First-principles data

| formula | symmetry | case | method | result |
|---|---|---|---|---|
| lead selenide (PbSe) | - | sheet, +0.5% in-plane uniaxial strain perpendicular to the shortest lattice vector | DFT (LDA) | E_vac − E_VBM 4.60 eV |
| tetragonal Ge₂ZrSiO₆ | #123 | - | DFT (LDA) | computed E_gap 0.88 eV |